Calculated properties

With r²SCAN, we obtain for B1 Pb1 Tm3 [Pm3̄m, no. 221] an average DOS within approximately ±0.2 eV of the Fermi level of 2.113 states/eV per atom, a spin polarisation near the Fermi level of -84.30 % and a largest atomic spin magnetic moment of 1.705 μB.